tetragonal Fe₂CoNi₄ (I4/mmm), (110) face, 3.5 Å film / r2SCAN / E_vac − EF: 4.69 eV
hexagonal Mg₃YSc₃ (P6₃/m), (0001) face, 13.1 Å film / HSE03 / E_vac − EF: 3.74 eV
monoclinic Cu₂In₂Sb (C2/m), (100) face, 8.6 Å film / optB86b-vdW / E_vac − EF: 4.14 eV
tetragonal LaAuN (P4/nmm), (100) face, 3.6 Å film / r2SCAN / E_vac − EF: 2.09 eV
cubic NiCd₃ (Pm-3m), (111) face, 9.5 Å film / BLYP / E_vac − EF: 3.66 eV
tetragonal Ag₂CuSbSe₄ (I-42m), (100) face, 14.3 Å film / BEEF-vdW / E_vac − EF: 5.17 eV
orthorhombic Pt₆Cu₅As (Immm), (001) face, 5.9 Å film / r2SCAN / E_vac − EF: 5.15 eV
tetragonal Ta₃NbMo₂ (P4/mmm), (110) face, 9.1 Å film / r2SCAN / E_vac − EF: 4.64 eV